ZrCuSn [P31m, #157], neutral $\mathrm{V_{Sn}}$ defect (6-fold site), 27-site supercell; hybrid DFT (HSE06); near-Fermi-level density of states (DOS, window half-width ≈ 0.4 eV) 0.381 states/eV per atom
Rh4Pd [Immm]; hybrid DFT (HSE06) (remark: doubtful: a missing or small moment may come from starting with too little spin, or none); near-Fermi-level density of states (DOS, window half-width ≈ 0.4 eV) 0.997 states/eV per atom
Fr$_{4}$Pd$_{2}$SbAs [Amm2, #38]; DFT (PBEsol); near-Fermi-level density of states (DOS, window half-width ≈ 0.4 eV) 0.629 states/eV per atom; ΔH$_{mix}$ relative to Fr$_{2}$PdAs (Amm2) and Fr$_{2}$PdSb (Amm2) 15.07 meV per atom
Mg2Sc6CO [Fm-3m]; DFT-LDA; near-Fermi-level density of states (DOS, window half-width ≈ 0.4 eV) 0.952 states/eV per atom
Ca$_{5}$In [P4/mmm, #123], $\mathrm{Mg_{In}}$ defect, 1 of 4 replaced; DFT-LDA; near-Fermi-level density of states (DOS, window half-width ≈ 0.4 eV) 1.019 states/eV per atom
Ag3Zn3Al2 [C2/m], neutral Al-on-Ag antisite (14-fold site), 32-atom cell; DFT-LDA; near-Fermi-level density of states (DOS, window half-width ≈ 0.4 eV) 0.247 states/eV per atom
L12 TiAl3 [Pm-3m], Hf substituting for Ti, 1 in 8; DFT (r2SCAN); near-Fermi-level density of states (DOS, window half-width ≈ 0.4 eV) 0.504 states/eV per atom
ZrTaNbN [P4mm]; DFT (PBEsol); near-Fermi-level density of states (DOS, window half-width ≈ 0.4 eV) 0.690 states/eV per atom
Ni5AgIn9 [P31m], Cd substituting for In (next to 1 Ag, 6 In and 4 Ni), 11.1% Cd; WC; near-Fermi-level density of states (DOS, window half-width ≈ 0.4 eV) 0.346 states/eV per atom
ZrRuP [P31m], As substituting for P (next to 3 Ru and 6 Zr), 1 in 9; AM05 (remark: doubtful: the average over energy may be far from the value at the Fermi level itself, and can even change the other way); near-Fermi-level density of states (DOS, window half-width ≈ 0.4 eV) 0.525 states/eV per atom
VHf$_{2}$TaC$_{4}$ [R$\bar{3}$m, #166]; MS-PBEl; near-Fermi-level density of states (DOS, window half-width ≈ 0.4 eV) 0.322 states/eV per atom
Ta6W5Mo [Immm]; r2SCAN+SOC; near-Fermi-level density of states (DOS, window half-width ≈ 0.4 eV) 0.757 states/eV per atom
SmRuGe [P4/nmm]; hybrid DFT (HSE06); near-Fermi-level density of states (DOS, window half-width ≈ 0.4 eV) 0.388 states/eV per atom; electron spin polarization in an energy window around E$_{F}$ 59.01 %; largest local spin magnetic moment μ$_{spin}$ 5.862 μ_B
Ta$_{7}$NbN$_{4}$ [P3m1, #156], neutral $\mathrm{Ta_{i}}$ defect, 48-site supercell; BEEF-vdW; near-Fermi-level density of states (DOS, window half-width ≈ 0.4 eV) 0.453 states/eV per atom
Ni$_{2}$Au$_{3}$CuSn$_{6}$ [P$\bar{3}$m1, #164], neutral $\mathrm{Cu_{Sn}}$ defect (site 2 of 3), 36-site supercell; DFT (PBEsol); near-Fermi-level density of states (DOS, window half-width ≈ 0.4 eV) 0.407 states/eV per atom
RuFe$_{2}$Al$_{3}$ [P4/mmm, #123], neutral $\mathrm{Fe_{Ru}}$ defect, 24-site supercell; TPSS; near-Fermi-level density of states (DOS, window half-width ≈ 0.4 eV) 0.789 states/eV per atom; electron spin polarization in an energy window around E$_{F}$ -47.46 %; net magnetic moment of the simulation cell (spin only) 13 μ_B; largest local spin magnetic moment μ$_{spin}$ 1.638 μ_B
Ta6Ru5Rh [C2/m]; vdW-DF2; near-Fermi-level density of states (DOS, window half-width ≈ 0.4 eV) 0.657 states/eV per atom
Rb$_{2}$OsF$_{6}$ [P$\bar{3}$m1, #164], neutral $\mathrm{V_{Rb}}$ defect, 27-site supercell; DFT (PBEsol); near-Fermi-level density of states (DOS, window half-width ≈ 0.4 eV) 0.470 states/eV per atom; electron spin polarization in an energy window around E$_{F}$ -99.89 %; net magnetic moment of the simulation cell (spin only) 7 μ_B
AlB2-type TiB2 [P6/mmm], Cl substituting for B, 1 in 16; rev-vdW-DF2; near-Fermi-level density of states (DOS, window half-width ≈ 0.4 eV) 0.362 states/eV per atom
Ti$_{2}$Ni$_{3}$Cu$_{3}$ [R32, #155], neutral $\mathrm{B_{i}}$ defect, 32-site supercell; OFR2; near-Fermi-level density of states (DOS, window half-width ≈ 0.4 eV) 0.453 states/eV per atom
Nb2Mo2S3Se5 [P3m1], Sb substituting for Se (site 2 of 5), 1 in 15; r2SCAN+rVV10; near-Fermi-level density of states (DOS, window half-width ≈ 0.4 eV) 0.568 states/eV per atom
TaNb3C5 [Cm]; DFT (PBEsol); near-Fermi-level density of states (DOS, window half-width ≈ 0.4 eV) 0.403 states/eV per atom; ΔH$_{mix}$ relative to Ta$_{4}$C$_{5}$ (I4/m) and Nb$_{4}$C$_{5}$ (I4/m) 0.095 meV per atom
Co$_{3}$NiSe$_{4}$S$_{4}$ [C2/m, #12]; DFT (r2SCAN); near-Fermi-level density of states (DOS, window half-width ≈ 0.4 eV) 0.529 states/eV per atom
SrNb$_{7}$O$_{9}$ [P4/mmm, #123], neutral $\mathrm{V_{Nb}}$ defect (site 2 of 3), 34-site supercell; DFT (r2SCAN); near-Fermi-level density of states (DOS, window half-width ≈ 0.4 eV) 0.203 states/eV per atom